Simulation summary

PBEsol gives the Re_Mg defect in wolframite-type MgMoO4 (1/4 substitution) (remark: doubtful: two programs disagree under PBEsol) a substitution energy E_sub of 5.3 eV. r2SCAN predicts that Zn substituting for Pd (site 4 of 5) in MnPd14Cu [P4/mmm] (1 in 28) has a substitution energy E_sub of -1.1 eV. r²SCAN+SOC gives Hf substituting for Sc (next to 12 Al, 3 La and 1 Sc) in LaSc3Al8 [Cm] (1 in 9) a substitution energy E_sub of 0.5 eV. PET-OMat-S (machine-learned potential) predicts that the Ta_Bi defect in tellurobismuthite (Bi2Te3) (1/14 substitution) (remark: doubtful: it includes the strain energy of another functional's geometry) has a substitution energy E_sub of 0.7 eV. PBEsol gives the B_C defect (site 3 of 3) in Ti4TaAl2C3 [R3m] (1/12 substitution) a substitution energy E_sub of 1.5 eV. PBEsol gives the Ge_Sb defect (site 1 of 3) in In2Ga3AlSb6 [P-4m2] (1/12 substitution) a substitution energy E_sub of 0.7 eV. r2SCAN predicts that the Ge_C defect in Ti3CN2 [P21/m] (1/4 substitution) has a substitution energy E_sub of 5.0 eV. r2SCAN predicts that the Sn_Bi defect in BiAlF6 [R-3] (1/4 substitution) has a substitution energy E_sub of 1.0 eV. r2SCAN gives the Mo_Ti defect in ordered Zr0.5Ti0.5TaN2 [Pmm2] (1/4 substitution) a substitution energy E_sub of 2.8 eV. PBEsol predicts that B substituting for C (site 1 of 3) in Zr6C5 [C2/m] (1 in 15) has a substitution energy E_sub of 1.2 eV. LDA gives the Cd_Y defect in fergusonite YNbO4 (1/4 substitution) (remark: doubtful: it includes the strain energy of another functional's geometry) a substitution energy E_sub of 9.4 eV. HSE06 gives the Cd_Zn defect (site 2 of 3) in ScHf2Zn9 [C2/m] (1/27 substitution) a substitution energy E_sub of 0.4 eV. HSE06 gives the Ge_C defect in Si5C [P-4m2] (1/8 substitution) a substitution energy E_sub of -0.5 eV. HSE06 predicts that the Ge_Al defect (13-fold site) in Co3CuAl4 [P4/mmm] (1/16 substitution) (remark: doubtful: it includes the strain energy of another functional's geometry) has a substitution energy E_sub of -0.7 eV. HSE06 gives the P_O defect (next to 3 Ca and 3 Mg) in Ca2MgO3 [P-3m1] (1/12 substitution) a substitution energy E_sub of 7.3 eV. PBEsol predicts that the Sb_Cu defect in cuprite (Cu2O) (1/16 substitution) (remark: doubtful) has a substitution energy E_sub of 0.8 eV. r2SCAN gives the Sb_Se defect (site 2 of 2) in ordered Cd0.4Hg0.6S0.6Se0.4 [Imm2] (1/6 substitution) a substitution energy E_sub of 2.0 eV. r2SCAN gives the Zr_Ta defect in Ta3Zn2N [P4132] (1/12 substitution) a substitution energy E_sub of -0.2 eV. LDA predicts that Bi substituting for Sb (site 3 of 3) in Sr2Pd3CuSb4 [P-4m2] (1 in 16) (remark: doubtful: it includes the strain energy of another functional's geometry) has a substitution energy E_sub of 0.5 eV. r2SCAN gives the S_Ga defect in Ga2Te5 [I4/m] (1/8 substitution) a substitution energy E_sub of 2.6 eV. SevenNet-l3i5 (machine-learned potential) gives the Cu_Rh defect (next to 7 Mg, 6 Rh and 1 V) in Mg3VRh4 [R-3m] (1/16 substitution) a substitution energy E_sub of 0.8 eV. r2SCAN gives the W_V defect in V3S4 [P63/m] (1/12 substitution) a substitution energy E_sub of 1.3 eV. SevenNet-0 (machine-learned potential) predicts that the O_S defect (4-fold site) in CaBiS2Br [C2/m] (1/12 substitution) has a substitution energy E_sub of -1.2 eV. r2SCAN predicts that the Zr_Pt defect in Sn3PtS3Se5 [P3m1] (1/4 substitution) (remark: doubtful: it includes the strain energy of another functional's geometry) has a substitution energy E_sub of -3.0 eV.